crystal  space group  theory  remark  formation energy [eV/atom]
TaLa2SrO6  R-3  r2SCAN meta-GGA  -  -3.3
GaSeS  Pmna  r2SCAN meta-GGA  -  -0.6
Mn2Fe4SiGe  P4/mmm  r2SCAN meta-GGA  doubtful: it relaxed to a cell whose proportions differ from the given one's by over 8%  0.0
In2AuAgTe4  I-4  r2SCAN meta-GGA  -  -0.3
Mn3NbTe4  P-43m  DFT (PBEsol)  doubtful  0.0
Pb2HfSrO6  F-43m  r2SCAN+rVV10  -  -2.3
Cu2Cs4PSb  Amm2  HSE06 hybrid DFT  -  -0.4
FeSi-type ZrSb  -  DFT (PBEsol)  -  -0.8